Compound, Symmetry, Case, Method, Remark, Formation enthalpy [eV/atom]
ordered CuS₀.₅Se₀.₅, "P4mm, no. 99", -, DFT-r2SCAN, doubtful: it includes the strain energy of another functional's geometry, -0.12
ordered AlAs₀.₆Sb₀.₄, "Imm2, no. 44", -, SevenNet-0 (machine-learned potential), -, -0.36
Sc₂BGe₂, "I4/mmm, no. 139", -, DFT-PBE, -, -0.09
TeMoO₆, "P4/mmm, no. 123", -, DFT-PBE, -, -1.30
Al₃V₃P₈, "R3, no. 146", -, PET-OMat-S (machine-learned potential), -, -0.13
ordered In₀.₄Ga₀.₆As, "R3m, no. 160", -, DFT-PBEsol, -, -0.24
SnTeClI, "Cm, no. 8", -, MACE-MPA-0 (machine-learned potential), doubtful: it includes the strain energy of another functional's geometry, -0.44
ordered PdGe₀.₂₅Si₀.₇₅, "P2₁, no. 4", -, SCAN, doubtful: it includes the strain energy of another functional's geometry, -0.56
Heusler LuCu₂In, "Fm3̄m, no. 225", -, revTPSS, doubtful: it includes the strain energy of another functional's geometry, -0.34
Sr2RuNbO6, C2/m, -, DFT-PBE, doubtful: it includes the strain energy of another functional's geometry, -2.40
LaY₂LuO₆, "Cm, no. 8", -, DFT-PBEsol, doubtful: it includes the strain energy of another functional's geometry, -3.53
HfNbN₂, "P6̄m2, no. 187", -, DFT-PBE, -, -1.59
MgCuH₃F, "Amm2, no. 38", -, DFT-r2SCAN, -, -0.70
Cu₂ZnSnO₄, "P3̄m1, no. 164", -, DFT-PBEsol, -, -0.88
ordered Sn₀.₅Ge₀.₅Se, "P4/mmm, no. 123", -, PET-OMAD-S (machine-learned potential), -, -0.31
ReSSe, "R3m, no. 160", -, PBE+D3(BJ), -, -0.24
CdBe₂Te₃, "C222, no. 21", -, AM05, doubtful: it includes the strain energy of another functional's geometry, -0.13
NaCo₄BiO₇, "Cmc2₁, no. 36", -, PBE+U, -, -1.42
GaAl3N4, Pmc21, Pmc21 order with 42% unlike pairs, DFT (LDA), doubtful: it includes the strain energy of another functional's geometry, -1.52
ZrSi2C2Sn, P3m1, -, DFT-PBEsol, -, 0.29
ordered CuTe₀.₅Se₀.₅, "P3m1, no. 156", -, DFT (LDA), -, -0.04
Cs₂Pb₂H₃Br₃, "Pmm2, no. 25", -, revPBE, doubtful: it includes the strain energy of another functional's geometry, -0.75
NaCaAlAs2, Pmmm, -, DFT-PBE, -, -0.13
VTaSi₄, "C2/m, no. 12", -, SevenNet-0 (machine-learned potential), -, -0.39
Pr₂Mn₃Ge, "Ama2, no. 40", -, DFT-PBE, -, -0.04
ordered Cd₀.₂Hg₀.₈S, "I4̄m2, no. 119", -, PW91, doubtful: it includes the strain energy of another functional's geometry, -0.22
Cd₃In₂SiO₈, "Cm, no. 8", -, DFT-PBE, -, -1.51
ordered SnS₁.₅Se₀.₅, "P3m1, no. 156", -, PBE+D3(BJ), -, -0.48
GdPd₃P, "P4/nmm, no. 129", -, PBE+U, -, -0.88
AuCdGa4, Pmn21, -, revTPSS, doubtful: it includes the strain energy of another functional's geometry, -0.02
ordered Hg₀.₅Zn₀.₅S, "P3m1, no. 156", -, PBE+D4, doubtful: it includes the strain energy of another functional's geometry, -0.55
HfZrN2, P-6m2, -, TPSS, doubtful: it includes the strain energy of another functional's geometry, -1.82